Calculated properties

rev-vdW-DF2 predicts that the transition state for diffusion of N into the Co/Si-terminated CoSi(100) surface (the most weakly bound atom of an adsorbed layer of 5.1 N atoms/nm² (4 per cell), with the others left on the surface, between its most stable site on the surface and that up to 2.15 Å deep) (remark: the saddle leads to a state with a displaced host atom) has a maximum displacement of a substrate atom due to all N atoms in the supercell of 1.46 Å and a N-induced host strain energy (supercell total for all N atoms) of 2.36 eV. rev-vdW-DF2 gives the saddle point for B migration into the Al/Ru-terminated (110) surface of RuAl (1.3 B atoms per nm², between the lowest-energy site up to 2.15 Å below the surface and the lowest-energy site 2.15–4.3 Å below it) a greatest distance moved by a host atom of 0.92 Å and a lattice distortion energy of the host of 2.28 eV. rev-vdW-DF2 predicts that atomic oxygen incorporated interstitially just below the (100)-oriented Cu surface (least strongly bound atom of the O adlayer (5.1 nm⁻², 3 per cell), lowest-energy site at a depth of 2.15 to 4.3 Å, other adatoms remaining on the surface) has a maximum displacement of a substrate atom due to all O atoms in the supercell of 0.64 Å and an O-induced host strain energy (supercell total for all O atoms) of 1.25 eV. rev-vdW-DF2 predicts that subsurface N interstitial at the Si-terminated NbSi2(10-12) surface (nitrogen overlayer of 9.8 atoms/nm² (10 per cell), most loosely bound atom at its most stable interstitial site within a depth of 2.15 Å, others left adsorbed) (remark: the layer reconstructs the surface, and other reconstructions may be lower) has a maximum displacement of a substrate atom due to all N atoms in the supercell of 1.07 Å and a N-induced host strain energy (supercell total for all N atoms) of 6.64 eV. rev-vdW-DF2 predicts that Si-terminated CoSi2(111) with P at the transition state for inward diffusion (phosphorus coverage 2.0 nm⁻², connecting the most favorable sites on the surface and at most 2.58 Å beneath it) (remark: the saddle leads to a state with a displaced host atom) has a greatest distance moved by a host atom of 0.79 Å and a lattice distortion energy of the host of 1.82 eV.